LAK gives PtCoO2 (R-3m) (at 15 GPa) a density of states within about 0.2 eV of the Fermi level of 0.112 states/eV per atom. HISS gives Co3Si (Fm-3m) a density of states within about 0.2 eV of the Fermi level of 0.361 states/eV per atom, a spin polarisation near the Fermi level of -40.23 % and a largest spin moment on one atom of 1.986 μB. DFT (PBEsol) predicts that Fe2Co3Ni (C2/m) has a density of states within about 0.2 eV of the Fermi level of 0.891 states/eV per atom, a spin polarisation near the Fermi level of -58.98 %, a shear modulus (Hill average) of 93.01 GPa, a Young's modulus (Hill average) of 245.1 GPa, a largest spin moment on one atom of 2.590 μB and a Poisson's ratio (Hill average) of 0.318. vdW-DF-cx predicts that NbRu2Ti (Fm-3m) has a density of states within about 0.2 eV of the Fermi level of 1.040 states/eV per atom and a mean Fermi velocity of 3.078 10⁵ m/s. rev-vdW-DF2 predicts that NiAs-type PdTe (ε_biax = +1% in the (0001) plane, all other strains zero) has a density of states within about 0.2 eV of the Fermi level of 0.553 states/eV per atom, a mean Fermi velocity of 5.515 10⁵ m/s, an energy relative to the unstrained cell of 3.139 meV/atom and a mean in-plane stress, positive in tension of 2.113 GPa. hybrid DFT (HSE06) predicts that SrCuGa2Sn (Imm2) has a density of states within about 0.2 eV of the Fermi level of 0.313 states/eV per atom. DFT (LDA) gives Ti2ZnSn (P4/mmm) a density of states within about 0.2 eV of the Fermi level of 0.953 states/eV per atom and a mean Fermi velocity of 2.711 10⁵ m/s. DFT (r2SCAN) predicts that TaMoCo2 (Pmmm) has a density of states within about 0.2 eV of the Fermi level of 0.888 states/eV per atom, a Drude plasma energy (mean over directions) of 6.453 eV and a resistivity times mean free path, ρλ (mean over directions) of 6.079 10⁻¹⁶ Ω m². DFT (PBEsol) gives MnCo5Ni2 (I4/mmm) a density of states within about 0.2 eV of the Fermi level of 1.230 states/eV per atom, a spin polarisation near the Fermi level of -19.55 %, a shear modulus (Hill average) of 113.2 GPa, a Young's modulus (Hill average) of 288.5 GPa, an elastic constant C11 of 410.5 GPa and an elastic constant C12 of 77.05 GPa. DFT (r2SCAN) gives OsTlOCl4 (C2/m) a density of states within about 0.2 eV of the Fermi level of 0.407 states/eV per atom. DFT (LDA) gives CaAgZn2 (R3m) a density of states within about 0.2 eV of the Fermi level of 0.409 states/eV per atom, a mean Fermi velocity of 8.073 10⁵ m/s, a Drude plasma energy (mean over directions) of 6.718 eV, a Drude plasma energy (in the basal plane) of 7.243 eV, a Drude plasma energy (along c) of 5.522 eV and a resistivity times mean free path, ρλ (mean over directions) of 10.18 10⁻¹⁶ Ω m². AM05 predicts that SnPb4Ge5 (R3m) has a density of states within about 0.2 eV of the Fermi level of 0.143 states/eV per atom. optB88-vdW predicts that Sc2Au3In2 (R-3m) (with the lattice vectors of Sc2Rh3In2) has a density of states within about 0.2 eV of the Fermi level of 0.545 states/eV per atom. TPSS predicts that ScPdNiIn (F-43m) has a density of states within about 0.2 eV of the Fermi level of 0.560 states/eV per atom and a mean Fermi velocity of 5.535 10⁵ m/s. LDA (VWN) predicts that eta-AuSn4 (Ccce) has a density of states within about 0.2 eV of the Fermi level of 0.452 states/eV per atom. TM predicts that CsCl-type MoAl has a density of states within about 0.2 eV of the Fermi level of 1.381 states/eV per atom and a mean Fermi velocity of 4.344 10⁵ m/s. DFT (PBEsol) predicts that TaWV4 (Cmmm) has a density of states within about 0.2 eV of the Fermi level of 1.367 states/eV per atom, a shear modulus (Hill average) of 45.72 GPa, a Young's modulus (Hill average) of 128.1 GPa, a Poisson's ratio (Hill average) of 0.401, a longitudinal speed of sound in a polycrystal of 4.988 km/s and a transverse speed of sound in a polycrystal of 2.027 km/s. DFT (PBEsol) predicts that Mo3Cu (Cmmm) (on the lattice of V3Cu) has a density of states within about 0.2 eV of the Fermi level of 0.526 states/eV per atom and a mean Fermi velocity of 7.309 10⁵ m/s. DFT (r2SCAN) gives BaLaZn2Ga2 (P-3m1) a density of states within about 0.2 eV of the Fermi level of 0.365 states/eV per atom, a Drude plasma energy (mean over directions) of 2.939 eV, a Drude plasma energy (in the basal plane) of 3.365 eV, a Drude plasma energy (along c) of 1.806 eV, a resistivity times mean free path, ρλ (mean over directions) of 29.92 10⁻¹⁶ Ω m² and a resistivity times mean free path, ρλ (in the basal plane) of 23.10 10⁻¹⁶ Ω m². DFT (PBEsol) predicts that TaPt (R-3m) has a density of states within about 0.2 eV of the Fermi level of 0.710 states/eV per atom, a mean Fermi velocity of 5.832 10⁵ m/s, a shear modulus (Hill average) of 101.3 GPa, a Young's modulus (Hill average) of 268.1 GPa, a Drude plasma energy (mean over directions) of 6.924 eV and a Drude plasma energy (in the basal plane) of 7.655 eV. rMS-RPBEl predicts that Ir2RhAg (Pmm2) has a density of states within about 0.2 eV of the Fermi level of 1.014 states/eV per atom and a mean Fermi velocity of 3.534 10⁵ m/s. r2SCAN+rVV10 predicts that Ni2CuAl3 (Cmmm) has a density of states within about 0.2 eV of the Fermi level of 0.257 states/eV per atom. mBEEF predicts that VTiSi (P4/nmm) has a density of states within about 0.2 eV of the Fermi level of 0.727 states/eV per atom. DFT (LDA) gives PdCuAsSe (P4/nmm) a density of states within about 0.2 eV of the Fermi level of 0.430 states/eV per atom. WC predicts that Mg6CuAg (I4/mmm) has a density of states within about 0.2 eV of the Fermi level of 0.325 states/eV per atom. PBEsol+SOC predicts that HfZrCu (I4mm) has a density of states within about 0.2 eV of the Fermi level of 0.552 states/eV per atom and a mean Fermi velocity of 3.839 10⁵ m/s. DFT (LDA) gives Ni2Ga2Ge (P-3m1) a density of states within about 0.2 eV of the Fermi level of 0.253 states/eV per atom. DFT (PBEsol) predicts that Sn3SiGe4 (Cm) (+3% [001] uniaxial strain, lateral dimensions fixed) has a density of states within about 0.2 eV of the Fermi level of 0.126 states/eV per atom, an energy relative to the unstrained cell of 7.006 meV/atom and a uniaxial stress, positive in tension of 2.703 GPa. r2SCAN+SOC predicts that WNbGeSi3 (Cm) has a density of states within about 0.2 eV of the Fermi level of 0.243 states/eV per atom. DFT (PBEsol) predicts that HfTiN2 (I41/amd) has a density of states within about 0.2 eV of the Fermi level of 0.375 states/eV per atom, a shear modulus (Hill average) of 179.4 GPa, a Young's modulus (Hill average) of 444.5 GPa, an elastic constant C11 of 632.0 GPa, an elastic constant C12 of 113.4 GPa and an elastic constant C13 of 115.4 GPa. optB88-vdW predicts that Nb2MoZn (P4/mmm) (ε_[110] = -2.25%, uniaxial) has a density of states within about 0.2 eV of the Fermi level of 0.518 states/eV per atom, an energy relative to the unstrained cell of 5.350 meV/atom and a uniaxial stress, positive in tension of -4.505 GPa. DFT (r2SCAN) predicts that SrAu2CuSn (I-4m2) has a density of states within about 0.2 eV of the Fermi level of 0.387 states/eV per atom, a Drude plasma energy (mean over directions) of 5.141 eV, a Drude plasma energy (in the basal plane) of 5.627 eV, a Drude plasma energy (along c) of 3.995 eV, a resistivity times mean free path, ρλ (mean over directions) of 15.20 10⁻¹⁶ Ω m² and a resistivity times mean free path, ρλ (in the basal plane) of 12.88 10⁻¹⁶ Ω m².